Simulation summary

| Formula | Symmetry | System | Functional | Calculated difference between the minimum direct gap and the fundamental band gap of the freestanding monolayer [eV] | Depth of the highest occupied state below the vacuum level in an isolated layer [eV] | Vacuum level difference across the freestanding monolayer [eV] | Calculated bandgap difference ΔE_g (isolated layer minus bulk crystal) [eV] | net magnetic moment per unit area of a freestanding monolayer [μB per nm²] |
|---|---|---|---|---|---|---|---|---|
| beta-germanium diselenide | P2₁/c | orbitals: Ge Se | r2SCAN+rVV10 | 0.00 | 6.09 | 0.00 | 0.33 | 0 |
| Tl₂CdCl₈ | C2/m | orbitals: Cd Cl Tl | r2SCAN+rVV10 | 0.00 | 8.34 | 0.00 | 0.53 | 0 |
| Sb₂Te₂S | R3̄m | orbitals: S Sb Te | r2SCAN+D4 | 0.19 | 5.113 | 0.00 | 0.61 | 0 |
| ThGeTe4 | Cmc21 | - | r2SCAN+rVV10 | 0.08 | 5.50 | 0.00 | 0.41 | 0 |
| MgSb₂Te₄ | R3̄m | - | r2SCAN+rVV10 | 0.12 | 4.948 | 0.00 | 0.41 | 0 |
| MnGeI₄ | C2/m | - | r2SCAN+rVV10 | 0.13 | 5.95 | 0.00 | 0.11 | 0 |
| InAsTe₃ | Cmc2₁ | - | rev-vdW-DF2 | 0.23 | 5.249 | 0.00 | 0.22 | 0 |
| Ca₃Bi₂Te₆ | R3̄m | - | r2SCAN+rVV10 | 0.03 | 5.79 | 0.00 | 0.58 | 0 |
| InGeTe | R3̄m | orbitals: Ge In Te | r2SCAN+rVV10 | 0.04 | 5.355 | 0.00 | 0.43 | 0 |
| 1T-tin disulfide | - | - | r2SCAN+rVV10 | 0.26 | 7.11 | 0.00 | 0.22 | 0 |
| Bi2SeS2 | R-3m | - | r2SCAN+rVV10 | 0.43 | 6.63 | 0.00 | 0.37 | 0 |